Computed values

HISS run on Pd7Cd [Fm-3m], -2.4% uniaxial strain along [110] finished: computed band-gap energy = 0.00 eV
HSE06 run on thallium hexafluoroarsenate [R3̄m, No. 166] finished: computed band-gap energy = 6.17 eV
HSEsol run on Ge₉Si₅ [R3m, No. 160] finished: computed band-gap energy = 0.95 eV
mBEEF run on δ-Ni₂Al₃ finished: computed band-gap energy = 0.00 eV
r²SCAN+SOC run on Pd₂LaBa [P4/mmm, No. 123] finished: computed band-gap energy = 0.00 eV
HSE06 run on Cr₂V [Fd3̄m, No. 227] finished: computed band-gap energy = 0.00 eV
HSE06 run on ordered K₁.₂₅Li₀.₇₅O [P4̄3m, No. 215] finished: computed band-gap energy = 3.41 eV
HSE06 run on BaYAgS2Se [Cmcm] finished: computed band-gap energy = 2.35 eV
rev-vdW-DF2 run on MoZrTa₂P₄ [Pmm2, No. 25] finished: computed band-gap energy = 0.00 eV
HSE06 run on Pb₂SrBaBr₈ [P1̄, No. 2] finished: computed band-gap energy = 3.85 eV
PBEsol run on K₂CsF₃ [P3̄m1, No. 164] finished: computed band-gap energy = 5.89 eV
HSE06 run on rocksalt cadmium sulfide, +3% [001] uniaxial strain finished: computed band-gap energy = 1.07 eV [experiment: unstrained CdS (wurtzite, P63mc): band gap = 2.42 eV (at Γ)]